Calculated properties

r2SCAN gives a substitutional yttrium impurity at the tungsten site (Y(W)) in tungstia (WO₃) (space group P2₁/c, #14) an unpaired electron count at charge -2 of 1 and an unpaired electron count at charge -3 of 0.0.
r2SCAN predicts that Ru at the Σ9 (114)[11̄0] symmetric tilt grain boundary in bcc Mo (substitutional at Mo site, 4.75 solute atoms/nm²) has a shortest Ru–Mo interatomic distance of 2.50 angstrom, a net Bader charge of the Ru solute atom of -1.02 e and an increase in normal expansion over the pure, solute-free grain boundary of -0.14 angstrom.
RPBE predicts that nitrogen at the Σ5 (310)[001] symmetric tilt grain boundary in fcc iridium (1 solute atom per 0.94 nm²) (remark: only its sign in r2SCAN was checked against measurements) has a Rice-Wang change in work of separation per solute atom, solute at its most stable site on either fracture surface (negative if embrittling) of -1.87 eV.
HSE06-D3(BJ)//r²SCAN+rVV10 predicts that the reaction O-H* + Ru(tmm)(CO)3 → O-Ru(CO)3(tmm·H)* (Ru(tmm)(CO)3 = tricarbonyl(trimethylenemethane)ruthenium) at a full inhibitor layer of 3-hexyne (bound by hexyne + H* → C6H11*; 3.0 per nm²), less one molecule per cell, on hydroxylated monoclinic ZrO₂(1̄11) with 4.5 bridging OH nm⁻² (1.33 nm² surface unit cell) (remark: not checked against measurements; the reference layer relaxed to a lower form) has a ΔETS (vs. separated reactants) of 0.86 eV, an activation energy from the adsorbed state of 1.43 eV, a change in transition-state energy due to the inhibitor (inhibited − uninhibited, most favorable site on each) of 0.67 eV and a ΔE_rxn (separated reactants → adsorbed products) of -0.23 eV.
RPBE gives unsaturated Si bond on an Si atom bonded to one Ge, one O and one Si near the interface of HfO₂/SiO₂ on Si₀.₇₅Ge₀.₂₅(001) with the in-plane lattice constant of Si (0.6 Å into the Si0.75Ge0.25 from interface 1, the upper (001) face of Si0.75Ge0.25 against SiO2, total charge 0, reaction: Si-H + H2O → Si-OH + H2) (remark: one path at one site in one model; not checked against measurements) an Ea (forward) of 3.23 eV.
RPBE on r²SCAN+rVV10 geometries gives a short-circuited Al(111)/wurtzite Al₀.₆₇Sc₀.₃₃N(0001)/Al(111) capacitor (8 cation planes thick, ordered alloy with zigzag chains of the rarer cation, fcc Al strained to fit the film, abrupt single-domain model, with 1/3 N removed and 1/3 O added for each outermost cation at its top interface, at the bottom electrode) (remark: the same calculation in r2SCAN+rVV10 missed its lab check; an electrode reconstructed; includes any change in the interface's bonding) a ΔΦB for electrons (P away from electrode − P toward electrode) of -0.18 eV.
r2SCAN gives a native carbon interstitial (Cᵢ) in 4H-carborundum (4H polytype, charge -1, Cs symmetry, local vibrational mode: the 4th highest of 4, in a phonon gap) a squared amplitude of the normalized mass-weighted eigenvector on a Si atom 2.04 Å from the defect C of 0.03 and a tilt of the defect C atom's oscillation direction away from the c-axis of 89 degrees.
r²SCAN with HSE06 band edges gives a substitutional iridium impurity at the zinc site (Ir(Zn)) in B4 zinc monoxide (remark: spin-orbit coupling matters here, and is left out; less sure for a partly filled d or f shell; the host's gap may be too narrow) a (+2/+1) thermodynamic transition level above the valence band edge of 1.75 eV, a (+2/+1) thermodynamic transition level below the conduction band edge of 0.80 eV, a (+1/0) thermodynamic transition level above the valence band edge of 1.99 eV and a (+1/0) thermodynamic transition level below the conduction band edge of 0.55 eV.
ωB97M-V/SMD//B3LYP-D4 with no outer waters gives the aqueous conversion of [MoO2(C3H2O4)(OH)(H2O)]⁻ (distorted octahedral, singlet, ligand bound by 2 carboxyl O) to [MoO2(C3H2O4)(OH)]⁻ (trigonal bipyramidal, singlet, ligand bound by 2 carboxyl O) (balanced by liquid water; ligand, in any protonation state: malonate) (remark: not checked against measurements) a ΔG⦵ at 25 °C of 3.4 kJ/mol.
scalar-relativistic CCSD(T) predicts that an isolated pair of neutral Be and Os atoms (lowest electronic state found, classical scattering by the repulsive part of the potential, by centre-of-mass energy) (remark: not checked against measurements) has an elastic momentum-transfer cross section Qm at 100 eV of 2.35 Å², an elastic momentum-transfer cross section Qm at 300 eV of 1.33 Å², an elastic momentum-transfer cross section Qm at 1000 eV of 0.629 Å² and an elastic momentum-transfer cross section Qm at 3000 eV of 0.279 Å².
scalar-relativistic MP2 predicts that the isolated neutral Os–Os diatomic system (lowest electronic state found, relative to the separated-atom limit) (remark: not checked against measurements; lacks spin-orbit coupling, which matters here; far from CCSD(T), as second order isn't enough) has an E_int at R = 1.5 Å of 16.51 eV, an E_int at R = 1.6 Å of 5.974 eV, an E_int at R = 1.8 Å of -4.091 eV and an E_int at R = 2 Å of -7.457 eV.
r²SCAN-D4//ωB97X-D3(BJ) predicts that the abstraction reaction Si₂H₆ + H → SiH₃SiH₂ + H₂ in the gas phase has a ΔH_rxn at 298 K of -73.6 kJ/mol.
LAK on r²SCAN geometries predicts that a Ga atom (bonded to 4 O; 3.57 Å from the defect) at interstitial H (charge -1; as H on metal; nearest metals Zn at 1.5 Å, Ga at 2.1 Å, In at 3.3 Å, Zn at 3.4 Å and Ga at 3.5 Å) in amorphous multicomponent oxide with In, Ga and Zn cations in a mole ratio of 1:2:1 (remark: such values missed their lab check; a learned potential made the glass; usually not the lowest form at this charge; includes a lasting rearrangement of the glass) has a C_Q(⁷¹Ga) of -25.9 MHz.
optB88-vdW//r²SCAN+rVV10 predicts that the reaction AlMe3 → AlMe2* + Me* (AlMe3 = trimethylaluminium) at a full inhibitor layer of bis(dimethylamino)dimethylsilane (bound by SiMe2(NMe2)2 + H* → SiC4H12N* + C2H7N; 1.8 per nm²), less one molecule per cell, on a-Al₂O₃ (7.2 OH/nm²) (1.11 nm² surface unit cell) (remark: not checked against measurements; one patch of a glass that a learned potential made; the slab has a lower form) has a ΔETS (vs. separated reactants) of -1.41 eV, an activation energy from the adsorbed state of 0.34 eV, a change in transition-state energy due to the inhibitor (inhibited − uninhibited, most favorable site on each) of -0.23 eV and a ΔE_rxn (separated reactants → adsorbed products) of -1.93 eV.
optB88-vdW//rev-vdW-DF2 gives molybdenum dioxydibromide (MoO₂Br₂) (space group Cc, #9) (remark: has imaginary modes; on a k-mesh that can miss the band edges) a computed energy gap of 1.14 eV.
PBEsol ΔSCF on HSE06 geometries predicts that the mean line of the regular Sn atoms inside the rutile SnO2 in a stack of amorphous SiO2 on rutile SnO2(101) (remark: one small model of the interface) has a core-level Sn 3d5/2 binding energy (from the valence band maximum of rutile SnO2, calibrated to one measured line) of 484.79 eV.
r²SCAN ΔSCF on r²SCAN+rVV10 geometries gives an Al atom (bonded to 3 C, and to N of the surface) of intact adsorbed AlMe3 on pristine AlN(101̄0) (1.08 nm⁻² coverage) (remark: not checked against measurements; at best metastable, as a reacted form is lower) a binding-energy shift ΔEB of the Al 2p3/2 level relative to Al with 3 C neighbors in gaseous Me3Al of -1.53 eV, an initial-state part of the Al 2p3/2 shift (relative to Al bonded to 3 C in gaseous AlMe3) of -0.05 eV and a final-state (screening) part of the Al 2p3/2 shift (relative to Al bonded to 3 C in gaseous AlMe3) of -1.48 eV.
r2SCAN gives an In atom (neighbours O at 2.11, 2.15, 2.18, 2.29 and 2.55 Å; nearest metal In at 2.83 Å; 4.73 Å from the defect) with the most spin in its sphere at an O vacancy holding one H (charge 0; as H on metal; the missing O was bonded to 1 In, 1 Ga and 1 Zn; nearest metals Zn at 1.4 Å, Ga at 2.0 Å, In at 3.0 Å, In at 3.2 Å and Ga at 3.3 Å) in amorphous InGaZnO₄ quenched at 270 K/ps (remark: a learned potential made the glass; it may ionize in a larger cell; this form is never the stable one in HSE06) a site-projected s spin magnetisation (PAW sphere) of 0.099 electrons, a p-orbital spin population in the atom's PAW sphere of 0.063 electrons and an atomic d spin population ρd within the PAW radius of 0.009 electrons.
r²SCAN+rVV10 gives Sn_6 on unpassivated Si(100) p(2×2) (buckled-dimer reconstruction) (lowest-energy 3D or upright configuration) a minimum Sn-Sn interatomic distance in the cluster of 2.82 angstrom, a closest contact with a surface Si atom of 2.63 angstrom, a Hirshfeld-partitioned net spin moment on the supported cluster of 0.0 μB and an adhesion energy relative to the free cluster frozen in its supported geometry (positive = bound) of 9.26 eV.
ωB97M-V without VV10//ωB97X-D3(BJ) gives gaseous In(NEtMe)3 (name: tris(ethylmethylamido)indium) (remark: not checked against measurements) an average static electronic dipole polarizability of 26.5 Å³.
r²SCAN+rVV10 predicts that an unsupported (011) nanosheet comprising 8 cationic layers of orthorhombic Pca21-Hf₀.₅Zr₀.₅O₂ (3 NH₃ adsorbed for every 37 Å² of each face, alternately stacked Hf and Zr planes, polar direction parallel to c) (remark: not checked against measurements) has a distance between cation planes 7 and 8, counting from the positively polarised side of 1.683 angstrom.
RPBE//r²SCAN+rVV10 predicts that the etch step *Ga + *OH + HCl(g) → *Ga-Cl + H2O(g) (HCl turning OH into H2O) on (0001)-oriented GaN whose top Ga sites are 75% OH-covered and otherwise H₂O-covered (surface unit cell of 1.05 nm²) (remark: not checked against measurements; the polar slab has an unscreened field; the surface is metastable, as it has a lower form) has an overall reaction energy at the most favorable site found, separated reactants to separated products of -0.44 eV.
rev-vdW-DF2//r²SCAN+rVV10 predicts that the reaction O-H* + HfCp(NMe2)3 → O-Hf(C5H5)(NMe2)2* + HNMe2 (HfCp(NMe2)3 = (cyclopentadienyl)tris(dimethylamido)hafnium) at a full inhibitor layer of bis(dimethylamino)dimethylsilane (bound by SiMe2(NMe2)2 + H* → SiC4H12N* + C2H7N; 2.1 per nm²) on amorphous SiO2 with 4.1 OH per nm² (1.45 nm² cell) (remark: not checked against measurements; includes a rearrangement of the surface; one patch of a glass that a learned potential made; the slab has a lower form) has a ΔE_rxn (separated reactants → adsorbed products) of -0.58 eV and a ΔE, separated reactants → separated products of -0.31 eV.
RPBE//r²SCAN+rVV10 predicts that the reaction SiHCl3(g) → SiCl3* + H* (dissociative adsorption; SiCl3 goes to the Si atom and H to the Ge atom) at the two atoms of one dimer (bare Si and bare Ge) on H-terminated Si(001)-(2×1) except at the reaction site (surface cell area 2.36 nm²) (remark: r2SCAN+rVV10 missed its lab check on barriers) has an activation barrier relative to the adsorbed state of 0.81 eV, a relative energy of the transition state (zero = separated reactants) of 0.96 eV, an activation energy of the reverse reaction of 2.10 eV and an Ea,overall (largest energy increase from any state to a later one) of 0.96 eV.
ωB97M-V/C-PCM//B3LYP-D4 gives the breaking of the In-Sb bond in a cluster model of InSb, In(OH)₂(H₂O)-SbH₂, on reaction with H₃PO₄ in the aqueous phase (plus 3 explicit H2O, etchant conc. 1 M, route beginning with attachment of the incoming group to the metal) (remark: this method missed its lab check; includes the metal's uptake of water; the metal may hold too few waters) a G(product complex) − G(separated reactants) at 25 °C of 24.4 kJ/mol.
optB88-vdW//r²SCAN+rVV10 predicts that tricarbonyl(trimethylenemethane)ruthenium adsorbed on a full inhibitor layer of aniline (bound by aniline → C6H6N* + H*; 4.5 per nm²), less one molecule per cell, on bare TiSi₂ (C54) (001) (1.57 nm² surface unit cell) (remark: not checked against measurements; the slab has a lower form) has an adsorption energy for molecular (undissociated) adsorption, negative if favourable of -0.83 eV.
HSE06 on r²SCAN geometries gives a Zn atom (bonded to 4 O; to 5 O without the defect; 2.76 Å from the defect) at interstitial H (charge +1; as a hydroxyl; nearest metals In at 2.6 Å, In at 2.6 Å, Zn at 2.7 Å, Zn at 2.8 Å and Zn at 3.0 Å) in amorphous In-Zn oxide (In:Zn = 2:1) (remark: such values missed their lab check; a learned potential made the glass; includes a lasting rearrangement of the glass) a ⁶⁷Zn quadrupole coupling C_Q (eQV_zz/h) of -9.6 MHz.
r2SCAN gives an O atom (bonded to 1 In and 2 Ga; 3.63 Å from the defect) at interstitial H (charge -1; as H on metal; nearest metals In at 1.8 Å, Ga at 2.3 Å, Ga at 2.9 Å, In at 3.0 Å and Ga at 3.2 Å) in a-In-Ga-O (cation ratio In:Ga = 1:1) (remark: such values missed their lab check; a learned potential made the glass; usually not the lowest form at this charge) a C_Q (e²qQ/h) of ¹⁷O of 6.87 MHz and a quadrupole asymmetry parameter η of 0.38.
r2SCAN predicts that an O atom (bonded to 3 Ga; 2.65 Å from the defect) at an O vacancy holding one H (charge +1; as H on metal; the missing O was bonded to 3 Ga; nearest metals Ga at 1.9 Å, Ga at 2.1 Å, Ga at 2.3 Å, In at 3.0 Å and Ga at 3.4 Å) in a-In-Ga-O (cation ratio In:Ga = 1:5) (remark: not checked against measurements; a learned potential made the glass; without the cell's charged background, about 0.2 eV higher per unit of positive charge; with the core hole its sign may differ) has an initial-state contribution to the O 1s binding energy shift from the average over O atoms in the defect-free film of 0.60 eV and a ΔEB(O 1s, initial state) with respect to the same site in the defect-free cell of 0.09 eV.
HSE06 + Boltzmann transport with a constant mean free path gives PtCaGe₂ (space group Immm, #71) (r2SCAN-optimized geometry with lattice parameters a < b < c) (remark: the same calculation in r2SCAN missed its lab check; a component's sign depends on the scattering that is assumed; so anisotropic that a polycrystal's value can lie far from the mean) a low-field Hall coefficient R0 for H ∥ a at T = 295 K of -3.20 ×10⁻¹⁰ m³/C, an initial slope dρ_H/dB of the ordinary Hall resistivity for B ∥ b at 295 K (negative if electron-like) of 1.32 ×10⁻¹⁰ m³/C, a weak-field ordinary Hall constant at 295 K for a c-axis field (positive if hole-like) of 0.980 ×10⁻¹⁰ m³/C and an ordinary ⟨RH⟩ (295 K, B → 0, orientation average) of -0.299 ×10⁻¹⁰ m³/C.
r2SCAN predicts that polar o-Hf₀.₅Zr₀.₅O₂ with 6.25% of the cations replaced by Cr and 1.56% of the O sites left vacant as compensation (no applied stress, random alloy modelled by one Hf₁₅Zr₁₅Cr₂O₆₃ SQS, single-domain, axis convention: 1 the longest axis, 3 parallel to P on the fluorite-referenced branch) (remark: not checked against measurements) has a piezoelectric stress coefficient e33 of -1.49 C/m², a piezoelectric stress coefficient e31 of -1.59 C/m², a piezoelectric stress coefficient e32 of -1.40 C/m², a piezoelectric stress coefficient e15 of -0.27 C/m² and a piezoelectric stress coefficient e24 of 0.59 C/m².
r2SCAN gives C on O's site next to Mg on Hf's site in monoclinic HfO2 (space group P21/c) (in its lowest form at each charge) (remark: not checked against measurements) a (+2/+1) thermodynamic transition level above the valence band edge of 2.60 eV, a pressure derivative of the (+2/+1) level position above the valence-band maximum of -10 meV/GPa and a pressure dependence of the (+2/+1) level depth below EC, d(EC − ET)/dP of 15 meV/GPa.